Computed values

compound, space group, system, functional, result
CN3Ta2W2, "Cmm2, no. 35", "neutral V_C, 32-atom cell, from the pure elements", MACE-MPA-0 (machine-learned potential), ΔEf 1.47 eV
ordered Hf0.5Zr0.5SiO4, "I-4m2, no. 119", -, DFT-PBE, a-axis length 6.666 Å; unit-cell edge length c 6.030 Å; mass density 5.625 g/cm3; average nearest-neighbor distance 1.730 Å; mean nearest-neighbour (NN) distance of silicon for a coordination number of 4 1.648 Å